Computed values

formula; symmetry; system; method; minimum optical phonon frequency ω_min at the Γ point (imaginary modes negative) [cm^-1]; average electronic part of the relative permittivity; zero-frequency electronic refractive index (directional average)
Al₅P₂As₃; I4̄m2, tetragonal; +1% uniaxial deformation along [100]; DFT-PBEsol; 74.77; 9.058; 3.010